Computed values

## Fr$_{2}$SeS$_{2}$ (Cmc2$_{1}$)
rMS-RPBEl results
electron band mass: 0.78 m_e